Ba4ZrSb4 (P-1) by r2SCAN -> density 4.78 g/cm³, energy above competing phases 49 meV/atom, cohesive energy 3.84 eV/atom